Calculated properties

PBEsol predicts that a (10-10)-oriented tantalum mononitride surface (space group P6<sub>3</sub>/mmc, No. 194) (5.0 Å thick film) has a specific surface energy of 2.37 J/m^2. PBE gives a (100)-oriented CoAuSi<sub>2</sub> surface (space group Pmn2<sub>1</sub>, No. 31) (7.0 Å thick film) a specific surface energy of 1.30 J/m^2.